{"formula": "Ta2WSi6", "sg": "C222", "xc": "PET-OMat-S (machine-learned potential)", "lowest ω_opt(Γ) (< 0 if imaginary) [cm⁻¹]": 123.1}
{"formula": "SnCa2O4", "sg": "Pbam", "case": "-1.5% [001] uniaxial strain", "xc": "PET-MAD-S 1.6+D3(BJ) (machine-learned potential)", "lowest ω_opt(Γ) (< 0 if imaginary) [cm⁻¹]": 106.0}
{"formula": "ZnO", "sg": "F-43m", "case": "-2% biaxial strain in the (111) plane", "xc": "RPBE", "lowest ω_opt(Γ) (< 0 if imaginary) [cm⁻¹]": 358.2}
{"formula": "ordered KHgP0.5Sb0.5", "sg": "P-6m2", "xc": "MACE-MPA-0+D3(BJ) (machine-learned potential)", "lowest ω_opt(Γ) (< 0 if imaginary) [cm⁻¹]": -37.16}
{"formula": "CuRb5Se3", "sg": "P-62m", "case": "under biaxial strain of +3% in the (11-20) plane, other dimensions fixed", "xc": "PET-OMat-S (machine-learned potential)", "lowest ω_opt(Γ) (< 0 if imaginary) [cm⁻¹]": 31.68}
{"formula": "Co2Fe2BC", "sg": "Pm", "xc": "PET-OMat-S (machine-learned potential)", "lowest ω_opt(Γ) (< 0 if imaginary) [cm⁻¹]": 145.3}
{"formula": "Pb2SnTiO6", "sg": "Pmm2", "case": "on the lattice of Ba2SnTiO6", "xc": "DFT-PBE", "lowest ω_opt(Γ) (< 0 if imaginary) [cm⁻¹]": -116.2}
{"formula": "AgIn", "sg": "C2/m", "xc": "DFT (r2SCAN)", "lowest ω_opt(Γ) (< 0 if imaginary) [cm⁻¹]": 56.90}
{"formula": "cuprite (Cu2O)", "case": "-1.5% (001) biaxial strain", "xc": "DFT-PBEsol", "lowest ω_opt(Γ) (< 0 if imaginary) [cm⁻¹]": 65.29}
{"formula": "In2O3", "sg": "P-4m2", "xc": "SevenNet-l3i5 (machine-learned potential)", "lowest ω_opt(Γ) (< 0 if imaginary) [cm⁻¹]": -103.4}
{"formula": "Li2HOI", "sg": "Pnma", "xc": "DFT (r2SCAN)", "lowest ω_opt(Γ) (< 0 if imaginary) [cm⁻¹]": 30.10}
{"formula": "ordered Mg3Sb1.5As0.5", "sg": "R-3m", "xc": "MACE-MPA-0 (machine-learned potential)", "lowest ω_opt(Γ) (< 0 if imaginary) [cm⁻¹]": -48.89}